{"formula": "orthorhombic KGaH2(001)", "sg": "Cmcm", "case": "thickness t = 9.0 Å", "xc": "r²SCAN", "film thickness measured between the outermost atomic centers [angstrom]": 7.058, "shortest interatomic distance [angstrom]": 1.625}
{"formula": "tetragonal NaH3ZnO3(110)", "sg": "P4_2bc", "case": "thickness t = 7.6 Å", "xc": "HSE", "film thickness measured between the outermost atomic centers [angstrom]": 8.007, "shortest interatomic distance [angstrom]": 0.955}
{"formula": "monoclinic TlHClBr(010)", "sg": "Cm", "case": "thickness t = 7.5 Å", "xc": "GGA-PBEsol", "film thickness measured between the outermost atomic centers [angstrom]": 5.331, "shortest interatomic distance [angstrom]": 1.379}
{"formula": "rhombohedral NiAg2Al5(11-20)", "sg": "R3m", "case": "thickness t = 4.3 Å", "xc": "GGA-PBEsol", "film thickness measured between the outermost atomic centers [angstrom]": 2.920, "shortest interatomic distance [angstrom]": 2.233}